Calculated properties

Mo3TaS5Se3 [P3m1, No. 156], +3% biaxial strain parallel to (0001); rev-vdW-DF2; net magnetization: 0.0 μ_B/atom
Sr2Zn2MnF12 [P-1]; r²SCAN; net magnetization: 0.2 μ_B/atom